DFT results

Formula & Symmetry & System & Functional & Shortest interatomic distance d(Be–Te) at the highest stress for pairs that were neighbours before straining [angstrom] & d$_{max}$(Be–Te) at peak stress over pairs that are neighbors at zero strain [angstrom] \\
\hline
cubic beryllium telluride & F$\bar{4}$3m & shear plane (111), shear direction [11$\bar{2}$], remaining stresses zero & r2SCAN meta-GGA & 2.41 & 2.70 \\